- F-43m InSb host with sulfur incorporated at 1.56% of the antimony lattice positions (2.3×10²⁰ cm⁻³), periodic array of neutral dopants, at the undoped r2SCAN+rVV10 lattice, site symmetry -43m: DFT-r2SCAN (remark: not checked against measurements) mean NN distance dNN of S 2.703 Å, off-site displacement of the sulfur atom 0.00 Å, average nearest-neighbor distance of the replaced atom in the undoped crystal 2.824 Å